First-principles data

| formula | space group | theory | partial DOS of Ba 5d states at E_F per eV and Ba atom | partial DOS of Ta 5d states at E_F per eV and Ta atom | partial DOS of O 2p states at E_F per eV and O atom | partial DOS of N 2p states at E_F per eV and N atom |
|---|---|---|---|---|---|---|
| Ba10N9O21Ta10 | Pmmm, No. 47 | r²SCAN | 0.014 | 0.32 | 0.007 | 0.002 |